| Formula | System | Theory | Remark | Adsorption energy before reaction (negative if bound) [eV] | Reaction energy (from the separated reactants to the separated products) [eV] | Reaction energy (from the separated reactants to the adsorbed products, before desorption) [eV] | Desorption energy of the gaseous product [eV] |
|---|---|---|---|---|---|---|---|
| α-cristobalite SiO2(101) slab with 4.9 single Si–OH groups per square nanometer of surface | reaction O-GaEt2* + N2O → O-GaEt(OEt)* + N2 (oxidant's insertion; following O-H* + GaEt3 → O-GaEt2* + C2H6; the grafted Ga is bonded to one O and one OH of the surface), 1.63 nm² cell | HSE06-D3(BJ)//r2SCAN+rVV10 with a CCSD(T) cluster correction | not checked against measurements | -0.26 | -3.76 | -3.90 | 0.14 |